HfTiCr4 (#51), -4.5% axial strain in the [100] direction by GGA-PBEsol → calculated electronic band gap 0.00 eV
Ba2Ag3Se2S2 (#139) by vdW-DF-cx → volume per atom 24.5 A^3/atom